First-principles data

DFT-HSE06 gives chalcopyrite CuGaS2 (I-42d) a ρ_calc of 4.324 g cm⁻³, an average distance from each atom to its closest neighbor of 2.301 Å, an a-axis lattice constant of 5.365 Å, a unit-cell edge length c of 10.53 Å and a mean S–neighbor distance (4 nearest neighbors) of 2.309 Å. In experiments on CuGaS2 (I-42d), the density is 4.45 g/cm³ (single crystal) and a = 5.36 Å (298 K).
DFT-r2SCAN gives GaAl3BP5 (No. 160) a ρ_calc of 2.799 g cm⁻³, an average distance from each atom to its closest neighbor of 2.245 Å, an a-axis lattice constant of 3.750 Å, a unit-cell edge length c of 46.23 Å and an avg. 1NN shell distance (P site) of 2.300 Å.
DFT-r2SCAN predicts that NbRuBi (No. 216) has a ρ_calc of 10.84 g cm⁻³, an average distance from each atom to its closest neighbor of 2.716 Å, an a-axis lattice constant of 6.273 Å and an average distance from the Bi site to its 4 nearest neighbors of 2.716 Å.
DFT-r2SCAN predicts that Rb2HgF5 (P4/mmm) has a ρ_calc of 4.662 g cm⁻³, an average distance from each atom to its closest neighbor of 2.355 Å, an a-axis lattice constant of 6.072 Å, a unit-cell edge length c of 4.506 Å and an average distance from the Rb site to its 10 nearest neighbors of 3.097 Å.
DFT-r2SCAN predicts that AgLiCdO2 (P3m1) has a ρ_calc of 6.596 g cm⁻³, an average distance from each atom to its closest neighbor of 2.162 Å, an a-axis lattice constant of 3.372 Å, a unit-cell edge length c of 6.628 Å and an average distance from the Ag site to its 9 nearest neighbors of 2.611 Å.
DFT-r2SCAN gives Cu2STe (No. 160) a ρ_calc of 5.771 g cm⁻³, an average distance from each atom to its closest neighbor of 2.330 Å, an a-axis lattice constant of 3.800 Å, a unit-cell edge length c of 39.59 Å and an average distance from the Cu site to its 4 nearest neighbors of 2.394 Å.
DFT-r2SCAN gives Zr3CoZn2 (No. 123) (remark: not the ground state; doubtful) a ρ_calc of 7.340 g cm⁻³, an average distance from each atom to its closest neighbor of 2.814 Å, an a-axis lattice constant of 3.264 Å, a unit-cell edge length c of 9.840 Å and an average distance from the Co site to its 8 nearest neighbors of 2.762 Å.
DFT-r2SCAN predicts that Hg2STe (No. 160) has a ρ_calc of 7.594 g cm⁻³, an average distance from each atom to its closest neighbor of 2.634 Å, an a-axis lattice constant of 4.421 Å, a unit-cell edge length c of 21.73 Å and an average distance from the Hg site to its 4 nearest neighbors of 2.716 Å.